Compound	Case	Functional	Remark	Distance from the top atomic plane of the lower layer to the bottom atomic plane of the upper layer [Å]	out-of-plane potential difference (top minus bottom, in vacuum) [mV]	Interlayer shear phonon frequency with the layers treated as rigid [1/cm]	Layer-breathing mode (LBM) frequency for rigid layers [1/cm]	Mean on-site electrostatic potential of the top layer with respect to that of the bottom layer [mV]	Bottom-to-top interlayer electron transfer Δn [×10¹² cm⁻²]
bilayer ZrSe2 (antiparallel, AbC AcB stacking)	compressive normal stress of 2 GPa across the layers, letters run bottom to top, capital letters denote anions	r2SCAN+rVV10	not checked against measurements	2.921	78.4	18.4	43.7	63.6	-1.90